Computed values

1. α-Al2O3 (space group R-3c), Mn on Al's site, charge 0, spin 2, about C1 symmetry, nucleus: Al with 6 O at 1.85 to 1.97 Å, 2.81 Å from the atom with the most spin: DD-PBE0 on HSE06 geometries (remark: the sign means little, as η is near 1) quadrupole coupling eQVzz/h of ²⁷Al 1.85 MHz
2. the gas-phase protolysis Sn(CH3)4 + CH3OH → Sn(CH3O)(CH3)3 + CH4: ωB97M-V//ωB97X-D3(BJ) (remark: this method missed its lab check on activation energies) activation enthalpy at 298 K (from separated reactants, singlet path) 130.4 kJ/mol
3. non-crystalline In–Ga–Zn oxide with [In]:[Ga]:[Zn] = 3:2:1, O atom (bonded to 2 In and 2 Ga; 3.25 Å from the defect) at an O vacancy holding one H (charge -1; as H on metal; the missing O was bonded to 1 In, 1 Ga and 1 Zn; nearest metals In at 1.9 Å, Ga at 2.0 Å, Zn at 2.4 Å, In at 2.5 Å and Ga at 3.0 Å): r2SCAN (remark: not checked against measurements; a learned potential made the glass; it may ionize in a larger cell; metals trap two of the electrons, and in HSE06 such forms are almost never as stable as charge +1; includes a lasting rearrangement of the glass; without the cell's charged background, about 0.2 eV higher per unit of positive charge; with the core hole its sign may differ) initial-state O 1s binding-energy shift (relative to its element's mean in the defect-free film) -0.24 eV, initial-state O 1s binding-energy shift (relative to the same atom without the defect) -0.10 eV
4. one Au adatom on strained Rh(111) (εxx = εyy = +1.5%): transition-state theory on RPBE with PBEsol's prefactor (remark: not checked against measurements) rate per path of hopping in the easiest direction (25 °C) 1.5e+10 s⁻¹, rate per path of hopping in the easiest direction (100 °C) 3.6e+10 s⁻¹
5. amorphous gallium zinc oxide with an atomic Ga:Zn ratio of 1:5, O atom (neighbours Ga at 1.86 Å (which has 5 O), Ga at 1.90 Å (4 O), Zn at 2.04 Å (4 O), Zn at 2.17 Å (4 O)), non-defective cell, melt-quench realization 6: HSE06 ΔSCF on r²SCAN geometries (remark: not checked against measurements; a learned potential made the glass) core-level O 1s binding-energy shift (relative to its element's mean in the defect-free film) 0.98 eV
6. ferromagnetic Ni(111) with subsurface interstitial H, H coverage 14.7 atoms/nm² (7 per cell), most weakly bound atom at its most stable subsurface site within 2.15 Å of the surface, the rest staying adsorbed: rev-vdW-DF2 height of H above the clean surface's top atoms -0.88 Å, distance from H to the nearest Ni 1.74 Å, distance from H to the nearest other H of the layer 2.40 Å, Bader charge of H -0.17 e, change in the slab's magnetic moment -3.7 μB
7. solid Be4(NO3)6O, molecular crystal, space group Pa-3, 8 formula units per primitive cell: r²SCAN+rVV10//rev-vdW-DF2 (remark: the same calculation in rev-vdW-DF2 missed its lab check on differences between like compounds) static sublimation energy (no vibrations) 149.1 kJ/mol, sublimation enthalpy at 298 K 144.2 kJ/mol
8. cubic PtAl2 (space group Fm-3m, No. 225), O–vacancy defect pair (O_i–V_Al): r2SCAN (remark: not checked against measurements; a lower pair with a displaced host atom isn't counted; a host atom left its site as it relaxed; only metastable, as the same atoms are lower as a pair) formation energy relative to that of O's most stable site (extreme Pt-rich limit, where a native defect costs no energy) 2.33 eV, formation energy relative to that of O's most stable site (extreme Al-rich limit, where a native defect costs no energy) 4.06 eV, formation energy relative to that of O's most stable site (chemical potentials midway between their two extremes) 2.95 eV
9. bimolecular gas-phase exchange ZrH2F2 + SiH4 → ZrH3F + SiH3F: transition-state theory with Eckart tunneling on ωB97M-V//ωB97X-D3(BJ) (remark: not checked against measurements) log10 of the reaction probability per collision (100 °C, high-pressure limit) -18.4, log10 of the reaction probability per collision (200 °C, high-pressure limit) -15.4, log10 of the reaction probability per collision (300 °C, high-pressure limit) -13.4, log10 of the reaction probability per collision (400 °C, high-pressure limit) -12.0
10. reaction Ru(EtCp)2* → Ru(EtCp)* + (EtCp)* on Al-terminated RuAl(100) precovered with 2.5 CH3 per nm², A = 1.61 nm²: r²SCAN+rVV10//rev-vdW-DF2 (remark: the same calculation in rev-vdW-DF2 missed its lab check on clean surfaces' barriers; the saddle has no imaginary mode on a rigid slab; DFT didn't follow the whole path) activation barrier from the adsorbed reactant 2.52 eV, energy of the transition state relative to the gas-phase reactant 1.39 eV
11. otherwise H-covered Si(001)-2×1, reaction SiH2Br2(g) → SiH2Br* + Br* (dissociative adsorption) at neighbouring atoms of two dimers in one row (bare Si and bare Si), 2.36 nm² cell: transition-state theory on ωB97M-V//r²SCAN+rVV10 (remark: r2SCAN+rVV10 missed its lab check on barriers; a barrierless path may exist) log10 of the rate of crossing the barrier in s⁻¹ (from the gas at 1 Torr, per free site, 800 °C) 4.0, log10 of the rate of crossing the barrier in s⁻¹ (from the gas at 1 Torr, per free site, 1000 °C) 3.6
12. bare W(110) slab, O atom (in C4O4W; bonded to C, and to 2 W of the surface) of the adsorbed product of the step W(CO)5* → W(CO)4* + CO* (earlier: W(CO)6 dissociates at its bond to CO), surface concentration Γ = 0.88 nm⁻²: PBEsol ΔSCF on r²SCAN+rVV10 geometries (remark: its lab check passed, but had no case like this; the product may have lower forms) core-level O 1s binding energy (from the Fermi level, calibrated to one measured line) 531.36 eV